First-principles data

OH-covered monoclinic HfO$_2$($\bar{1}$11) (2.3 terminal OH nm⁻², 2.3 bridging OH nm⁻²), band of the O-H stretch of hydrogen-bonded OH bonded to two Hf (the higher in wavenumber of 2 such; one mode per cell) at the reacting site after the step O-H* + SiCl4 → O-SiCl3* + HCl, supercell cross-section 1.3 nm² | r²SCAN+rVV10 (remark: the product may have lower forms) | avg. bond length (stretching bonds) 0.981 Å | Cartesian force constant of the bonded pair projected onto the bond axis 40.6 eV/Å² | H···O H-bond distance 1.89 Å
uncovered (0001) face of ruthenium, band of the symmetric C-H stretch of CH3 bonded to three Ru (one mode per cell) at the reacting site after the step AlMe2(OiPr) → AlMe(OiPr)* + Me*, supercell cross-section 1.0 nm² | DFT-PBEsol (remark: the product may have lower forms) | avg. bond length (stretching bonds) 1.137 Å